Calculated properties

We ran rev-vdW-DF2 on H absorbed interstitially just under the (111) surface of Pd (1.7 H/nm², most stable site at depth ≤ 2.15 Å) and found that its maximal displacement magnitude among host atoms is 0.09 Å and its host-lattice strain energy is 0.08 eV.

When subsurface interstitial S under the Al/Sc-terminated Al3Sc(111) surface (1.1 S atoms/nm², most stable site up to 2.15 Å deep) is calculated with rev-vdW-DF2 (remark: metastable, as a structure with a displaced host atom lies over 1 eV lower), the maximal displacement magnitude among host atoms is 0.83 Å and the host-lattice strain energy is 1.48 eV.

When subsurface interstitial O under the Rh(100) surface (the most weakly bound atom of an adsorbed layer of 10.4 O atoms/nm² (6 per cell), with the others left on the surface, most stable site up to 2.15 Å deep) is calculated with rev-vdW-DF2 (remark: the layer reconstructs the surface, and other reconstructions may be lower), the maximum displacement of a substrate atom due to all O atoms in the supercell is 1.54 Å and the substrate deformation energy per supercell caused by all its O atoms is 2.53 eV.

We ran rev-vdW-DF2 on atomic Cl on the Al-terminated θ-CuAl2(001) surface (1.4 Cl atoms/nm², most stable site) and found that its maximal displacement magnitude among host atoms is 0.43 Å and its host-lattice strain energy is 0.14 eV.

When H absorbed interstitially just under the (0001) surface of Ru (least tightly bound of 9 adsorbed H per cell (15.7 per nm²), incorporated at its most favorable site up to 2.15 Å into the slab, with the others kept on the surface) is calculated with rev-vdW-DF2, the maximum displacement of a substrate atom due to all H atoms in the supercell is 0.09 Å and the substrate deformation energy per supercell caused by all its H atoms is 0.27 eV.

We ran rev-vdW-DF2 on atomic H on the Sc-terminated ScSi(010) surface (axes c < a < b, 1.7 H atoms/nm², most stable site) and found that its maximal displacement magnitude among host atoms is 0.22 Å and its host-lattice strain energy is 0.32 eV.

We ran rev-vdW-DF2 on the transition state for diffusion of H into the Si-terminated PtSi(011) surface (axes b < a < c, 1.3 H atoms/nm², between its most stable site on the surface and that up to 2.37 Å deep) and found that its maximal displacement magnitude among host atoms is 0.24 Å and its host-lattice strain energy is 0.28 eV.

When the transition state for diffusion of N into the stepped Ir(211) surface (N at 1.4 at./nm², between its strongest binding sites on the surface and within 2.15 Å below it) is calculated with rev-vdW-DF2, the maximal displacement magnitude among host atoms is 0.92 Å and the host-lattice strain energy is 1.82 eV.

When atomic Si on the Al/Ir-terminated IrAl(110) surface (2.0 Si atoms/nm², most stable site) is calculated with rev-vdW-DF2, the maximal displacement magnitude among host atoms is 0.13 Å and the host-lattice strain energy is 0.28 eV.

When atomic N on the Si-terminated hexagonal MoSi2(10-11) surface (1.4 N atoms/nm², most stable site) is calculated with rev-vdW-DF2, the maximal displacement magnitude among host atoms is 0.30 Å and the host-lattice strain energy is 0.35 eV.

We ran rev-vdW-DF2 on subsurface interstitial O under the Si-terminated tetragonal WSi2(112) surface (1.2 O atoms/nm², most stable site up to 2.15 Å deep) (remark: a host atom moved far off its site) and found that its maximal displacement magnitude among host atoms is 1.24 Å and its host-lattice strain energy is 1.99 eV.

When the transition state for C diffusion into Si-terminated Mo3Si(110) (C at 1.5 at./nm², between its strongest binding sites on the surface and within 2.15 Å below it) is calculated with rev-vdW-DF2, the maximal displacement magnitude among host atoms is 0.89 Å and the host-lattice strain energy is 1.63 eV.

When B absorbed interstitially just under the (110) surface of Mo (B areal density 1.8 nm⁻², energetically preferred site between 2.15 and 4.3 Å deep) is calculated with rev-vdW-DF2, the maximal displacement magnitude among host atoms is 0.56 Å and the host-lattice strain energy is 1.82 eV.

We ran rev-vdW-DF2 on the transition state for diffusion of O into the Si-terminated C54-TiSi2(111) surface (axes a < b < c, the most weakly bound atom of an adsorbed layer of 10.3 O atoms/nm² (7 per cell), with the others left on the surface, between its most stable site up to 2.15 Å deep and that 2.15 to 4.3 Å deep) (remark: the clean surface is partly reconstructed) and found that its maximum displacement of a substrate atom due to all O atoms in the supercell is 1.12 Å and its substrate deformation energy per supercell caused by all its O atoms is 4.53 eV.

We ran rev-vdW-DF2 on the transition state of sulfur in-diffusion at the (111) surface of aluminum (S at 2.0 at./nm², between its strongest binding sites on the surface and within 2.15 Å below it) and found that its maximal displacement magnitude among host atoms is 1.66 Å and its host-lattice strain energy is 1.42 eV.

We ran rev-vdW-DF2 on H(ads) on the (Ni,Si)-terminated (111) face of NiSi (axes b < a < c, 1.3 H atoms/nm², most stable site) and found that its maximal displacement magnitude among host atoms is 0.08 Å and its host-lattice strain energy is 0.06 eV.

When atomic sulfur incorporated interstitially just below the Si-terminated (111) facet of CoSi2 (2.0 S/nm², most stable site at depth ≤ 2.58 Å) is calculated with rev-vdW-DF2 (remark: metastable, as a structure with a displaced host atom lies over 1 eV lower), the maximal displacement magnitude among host atoms is 0.57 Å and the host-lattice strain energy is 1.86 eV.

When H absorbed interstitially just under the (110) surface of Nb (H areal density 1.6 nm⁻², energetically preferred site between 2.15 and 4.3 Å deep) is calculated with rev-vdW-DF2, the maximal displacement magnitude among host atoms is 0.09 Å and the host-lattice strain energy is 0.11 eV.

We ran rev-vdW-DF2 on atomic H on the Pt(111) surface (2.1 H atoms/nm², most stable site) and found that its maximal displacement magnitude among host atoms is 0.12 Å and its host-lattice strain energy is 0.04 eV.

When Al/Ni-terminated NiAl(110) with F at the transition state for inward diffusion (fluorine coverage 1.4 nm⁻², connecting the most favorable sites at most 2.15 Å and 2.15–4.3 Å beneath the surface) is calculated with rev-vdW-DF2, the maximal displacement magnitude among host atoms is 0.51 Å and the host-lattice strain energy is 1.72 eV.

We ran rev-vdW-DF2 on atomic H on the Al/Rh-terminated RhAl(110) surface (1.3 H atoms/nm², most stable site) and found that its maximal displacement magnitude among host atoms is 0.06 Å and its host-lattice strain energy is 0.05 eV.

When atomic oxygen incorporated interstitially just below the Si-terminated (111) facet of NiSi2 (O areal density 2.0 nm⁻², energetically preferred site between 2.58 and 5.16 Å deep) is calculated with rev-vdW-DF2 (remark: a whole plane shifted sideways, so it may depend on the slab's size), the maximal displacement magnitude among host atoms is 0.59 Å and the host-lattice strain energy is 1.85 eV.

We ran rev-vdW-DF2 on subsurface interstitial N under the ferromagnetic Co(0001) surface (N areal density 2.1 nm⁻², energetically preferred site between 2.15 and 4.3 Å deep) and found that its maximal displacement magnitude among host atoms is 0.13 Å and its host-lattice strain energy is 0.42 eV.

We ran rev-vdW-DF2 on subsurface interstitial H under the Al-terminated Al3Ta(110) surface (1.4 H atoms/nm², most stable site 2.15 to 4.3 Å deep) and found that its maximal displacement magnitude among host atoms is 0.12 Å and its host-lattice strain energy is 0.18 eV.